| crystal | space group | system | theory | remark | result |
|---|---|---|---|---|---|
| monoclinic HfO2 | P21/c, No. 14 | complex formed by a vacant Hf site and an interstitial H atom, lowest-energy structure taken separately for each charge | HSE06 | not checked against measurements | thermodynamic transition level ε(-1/-3) relative to the valence band maximum at a hydrostatic volumetric strain of -1.5% 1.849 eV; thermodynamic transition level ε(-1/-3) relative to the valence band maximum at a hydrostatic volumetric strain of +1.5% 1.740 eV; defect level E(-1/-3) − Ev, (001) biaxial strain of -2% 1.968 eV; defect level E(-1/-3) − Ev, (001) biaxial strain of +2% 1.697 eV; Fermi level above EV at which the stable charge state changes between -1 and -3, at +1% strain under uniaxial stress along [100] 1.747 eV |
| β-Si3N4 | P63/m, No. 176 | N-on-Si antisite defect, lowest-energy structure taken separately for each charge | HSE06 | the supercell may bias an open shell's anisotropy; not checked against measurements | thermodynamic transition level ε(0/-1) relative to the valence band maximum at a hydrostatic volumetric strain of -1.5% 2.459 eV; thermodynamic transition level ε(0/-1) relative to the valence band maximum at a hydrostatic volumetric strain of +1.5% 2.084 eV; defect level E(0/-1) − Ev, (001) biaxial strain of -2% 2.860 eV; defect level E(0/-1) − Ev, (001) biaxial strain of +2% 1.632 eV; thermodynamic transition level (0/-1) relative to the valence band maximum, uniaxial stress along [100] giving -1% strain, energetically preferred orientation 2.354 eV; thermodynamic transition level (0/-1) relative to the valence band maximum, uniaxial stress along [100] giving +1% strain, energetically preferred orientation 2.145 eV |
| ZnGaInO4 | P2/m, No. 10 | complex formed by substitutional Sn on the Ga site and an interstitial F atom, ordered cations, ground-state configuration in each charge state | HSE06 | the supercell may bias an open shell's anisotropy; not checked against measurements | thermodynamic transition level ε(+1/0) relative to the valence band maximum at a hydrostatic volumetric strain of -1.5% 0.561 eV; thermodynamic transition level ε(+1/0) relative to the valence band maximum at a hydrostatic volumetric strain of +1.5% 0.726 eV; defect level E(+1/0) − Ev, (001) biaxial strain of -2% 0.693 eV; defect level E(+1/0) − Ev, (001) biaxial strain of +2% 0.549 eV; Fermi level above EV at which the stable charge state changes between +1 and 0, at -1% strain under uniaxial stress along [100] 0.646 eV; Fermi level above EV at which the stable charge state changes between +1 and 0, at +1% strain under uniaxial stress along [100] 0.643 eV |
| α-quartz SiO2 | - | substitutional Ga on the Si site, lowest-energy structure taken separately for each charge | HSE06 | the supercell may bias an open shell's anisotropy; not checked against measurements | thermodynamic transition level ε(0/-1) relative to the valence band maximum at a hydrostatic volumetric strain of -1.5% 1.383 eV; thermodynamic transition level ε(0/-1) relative to the valence band maximum at a hydrostatic volumetric strain of +1.5% 1.380 eV; defect level E(0/-1) − Ev, (001) biaxial strain of -2% 1.380 eV; defect level E(0/-1) − Ev, (001) biaxial strain of +2% 1.373 eV; thermodynamic transition level (0/-1) relative to the valence band maximum, uniaxial stress along [100] giving -1% strain, energetically preferred orientation 1.381 eV; thermodynamic transition level (0/-1) relative to the valence band maximum, uniaxial stress along [100] giving +1% strain, energetically preferred orientation 1.372 eV |
| 3C-SiC | F-43m, No. 216 | complex formed by a vacant C site and a vacant C site, lowest-energy structure taken separately for each charge | HSE06 | not checked against measurements | thermodynamic transition level ε(+2/+1) relative to the valence band maximum at a hydrostatic volumetric strain of -1.5% 1.395 eV; thermodynamic transition level ε(+2/+1) relative to the valence band maximum at a hydrostatic volumetric strain of +1.5% 1.426 eV; ε(+2/+1) − E_VBM at -2% (001) biaxial strain, lowest-energy orientation 1.365 eV; ε(+2/+1) − E_VBM at +2% (001) biaxial strain, lowest-energy orientation 1.312 eV; thermodynamic transition level (+2/+1) relative to the valence band maximum, uniaxial stress along [110] giving -1% strain, energetically preferred orientation 1.293 eV; thermodynamic transition level (+2/+1) relative to the valence band maximum, uniaxial stress along [110] giving +1% strain, energetically preferred orientation 1.391 eV |
| β-Ga2O3 | C2/m | Os on Ga's site, in its lowest form at each charge | HSE06 | the supercell may bias an open shell's anisotropy; not checked against measurements | thermodynamic transition level ε(+1/0) relative to the valence band maximum at a hydrostatic volumetric strain of -1.5% 3.408 eV; thermodynamic transition level ε(+1/0) relative to the valence band maximum at a hydrostatic volumetric strain of +1.5% 3.373 eV; defect level E(+1/0) − Ev, (001) biaxial strain of -2% 3.437 eV; defect level E(+1/0) − Ev, (001) biaxial strain of +2% 3.242 eV; Fermi level above EV at which the stable charge state changes between +1 and 0, at -1% strain under uniaxial stress along [100] 3.407 eV; Fermi level above EV at which the stable charge state changes between +1 and 0, at +1% strain under uniaxial stress along [100] 3.372 eV |